formula  system  functional  remark  mean static electronic polarizability volume α′ [Å^3]
gaseous Si(OSiH3)  name: (siloxo)silicon  ωB97M-V without VV10//ωB97X-D3(BJ)  not checked against measurements  10.0
gaseous TaCl5(NHMe2)  name: pentachloro(dimethylamine)tantalum  ωB97M-V without VV10//ωB97X-D3(BJ)  not checked against measurements  22.5
gaseous SiF3(OSiMe3)  name: trifluoro(trimethylsiloxy)silane  ωB97M-V without VV10//ωB97X-D3(BJ)  not checked against measurements  12.7
gaseous NbCl5(PH3)  name: pentachloro(phosphine)niobium  ωB97M-V without VV10//ωB97X-D3(BJ)  not checked against measurements  22.4
gaseous Te(SMe)2  name: bis(methanethiolato)tellurium  ωB97M-V without VV10//ωB97X-D3(BJ)  not checked against measurements  16.7
gaseous SnMe(NH2)  name: amido(methyl)tin  ωB97M-V without VV10//ωB97X-D3(BJ)  not checked against measurements  10.4
gaseous Co(allyl)(CO)3  name: (allyl)tricarbonylcobalt  ωB97M-V without VV10//ωB97X-D3(BJ)  not checked against measurements  16.1
gaseous SiF4(PMe3)  name: tetrafluoro(trimethylphosphine)silicon  ωB97M-V without VV10//ωB97X-D3(BJ)  not checked against measurements  12.9
gaseous BO(OH)  name: hydroxooxoboron  ωB97M-V without VV10//ωB97X-D3(BJ)  not checked against measurements  3.10
gaseous BaCl2  name: barium dichloride  ωB97M-V without VV10//ωB97X-D3(BJ)  not checked against measurements  9.88
gaseous SnMe(NMe2)2  name: bis(dimethylamido)(methyl)tin  ωB97M-V without VV10//ωB97X-D3(BJ)  not checked against measurements  20.8
gaseous GaMe(CF3)  name: methyl(trifluoromethyl)gallium  ωB97M-V without VV10//ωB97X-D3(BJ)  not checked against measurements  9.51
gaseous CoH2F  name: fluorodihydridocobalt  ωB97M-V without VV10//ωB97X-D3(BJ)  not checked against measurements; a ground state's spin is unsure; a species has a lower, rearranged form  4.50
gaseous BHBr  name: bromohydridoboron  ωB97M-V without VV10//ωB97X-D3(BJ)  not checked against measurements  5.89
gaseous MoCpMe  name: (cyclopentadienyl)(methyl)molybdenum  ωB97M-V without VV10//ωB97X-D3(BJ)  not checked against measurements  16.2
gaseous AsEt2  name: diethylarsenic  ωB97M-V without VV10//ωB97X-D3(BJ)  not checked against measurements  12.8